According to r²SCAN, the Fe_Ta defect in double perovskite TaAlSr₂O₆ (1-in-4 replacement) (remark: doubtful) has a calculated maximum gap around the Fermi energy of 1.357 eV.
According to GFN1-xTB (tight binding), rhombohedral AlB₃N₄ in R3m has a calculated maximum gap around the Fermi energy of 1.268 eV and a calculated energy of the lowest unoccupied state relative to the highest occupied state of 1.268 eV.
According to vdW-DF-C09, tetragonal TaCu₂LiSe₄ in P-42m has a calculated maximum gap around the Fermi energy of 1.565 eV and a calculated energy of the lowest unoccupied state relative to the highest occupied state of 1.565 eV.
According to HSE06, the neutral V_P defect (site 5 of 7) in monoclinic AlGa₇P₇As in Cm (supercell size: 32 atoms) has a calculated maximum gap around the Fermi energy of 0.421 eV and a calculated energy of the lowest unoccupied state relative to the highest occupied state of 0.000 eV.
At the PBEsol level, Sb substituting for Cd in Mg2CdZn2O5 in I-4m2 (1 in 5) shows a calculated maximum gap around the Fermi energy of 1.177 eV and a calculated energy of the lowest unoccupied state relative to the highest occupied state of 0.000 eV.
According to HSEsol, orthorhombic BaSi2 in Pnma has a calculated maximum gap around the Fermi energy of 1.147 eV and a calculated energy of the lowest unoccupied state relative to the highest occupied state of 1.147 eV. Experiment gives it a band gap of 1.3 eV (orthorhombic, BaSi2 type, 300 K, indirect; one of two listed values).
According to HSE06, triclinic In₇P₅Sb₂ in P1 has a calculated maximum gap around the Fermi energy of 0.607 eV and a calculated energy of the lowest unoccupied state relative to the highest occupied state of 0.607 eV.
According to TPSSh, the neutral V_S defect (site 1 of 7) in triclinic P₂S₇ in P-1 (supercell size: 36 atoms) has a calculated maximum gap around the Fermi energy of 2.530 eV and a calculated energy of the lowest unoccupied state relative to the highest occupied state of 2.530 eV.